{"compound": "substitutional N on the O site near the interface of Al2O3 on Al0.25Ga0.75N(0001)", "system": "1.0 Å into the amorphous Al2O3 from interface 1, the Ga face, (0001), of Al0.25Ga0.75N against Al2O3, at a site bonded to 2 Al + 1 Ga", "method": "HISS", "remark": "one site in one model; shallow levels aren't counted; the defect moves or rebonds away from this site; a nearby site is lower; a lower state of another sort isn't counted; includes a wider rearrangement of the stack; a more oxidized form may be more stable", "equilibrium charge state with E_F = E_VBM of Al0.25Ga0.75N [e]": 5, "q(E_F = E_CBM), Al0.25Ga0.75N [e]": -1}
{"compound": "Al on Si's site near the interface of SiO2 on the polar faces of Al0.25Ga0.75N", "system": "1.9 Å into the amorphous SiO2 from interface 2, the N face, (000-1), of Al0.25Ga0.75N against SiO2, at a site bonded to 1 N + 3 O", "method": "TASK", "remark": "one site in one model; shallow levels aren't counted; includes a wider rearrangement of the stack", "equilibrium charge state with E_F = E_VBM of Al0.25Ga0.75N [e]": 1, "q(E_F = E_CBM), Al0.25Ga0.75N [e]": -1}